Simulation summary

Task: estimate the HSE06 result for TiV5Co5Ir in Cm (remark: doubtful: it includes the strain energy of another functional's geometry).
Answer: ΔH_mix relative to Ti6Co5Ir (Immm) and V6Co5Ir (Immm) -7.000 meV/atom